monoclinic hafnia, Lu on the Hf site neighboring W on the Hf site (LuHf–WHf), charge -1, spin 1, about C1 symmetry, nucleus: Lu with 7 O at 2.15 to 2.35 Å, part of the defect, 3.3 Å from the atom with the most spin
functional: r2SCAN on HSE06 geometries
Voronoi atomic spin population ρ: 0.002 electrons

4H-SiC (P63mc), C on Si's site next to O on C's site, 4H polytype, charge +1, spin 1/2, on the hexagonal site of C and the quasi-cubic site of Si, about Cs symmetry, nucleus: Si with 4 C at 1.88 to 1.93 Å, 3.04 Å from the atom with the most spin, mean of 2 alike
functional: PBEsol on HSE06 geometries
Voronoi atomic spin population ρ: 0.018 electrons

hexagonal La2O3 (P-3m1), Y on La's site, charge -1, spin 1/2, about Cs symmetry, nucleus: La with 7 O at 2.37 to 2.86 Å, with the most spin
functional: DD-PBE0 on HSE06 geometries
remark: the defect's images may have set the spin's place
Voronoi atomic spin population ρ: 0.087 electrons

monoclinic ZrO2 (P21/c), Ru on Zr's site, charge -1, spin 1/2, about C1 symmetry, nucleus: Zr with 7 O at 2.05 to 2.29 Å, 3.33 Å from the atom with the most spin
functional: HSE06
Voronoi atomic spin population ρ: 0.001 electrons
site-projected net spin of s character (PAW sphere): 0.001 electrons
integrated d spin density inside the atomic PAW sphere: 0.001 electrons

diamond-cubic Ge (Fd-3m), S on Ge's site next to Si on Ge's site, at the measured lattice, charge +1, spin 1/2, about Cs symmetry, nucleus: Ge with 4 Ge at 2.44 to 2.45 Å, 3.92 Å from the atom with the most spin, mean of 2 alike
functional: DD-PBE0 on HSE06 geometries
Voronoi atomic spin population ρ: 0.029 electrons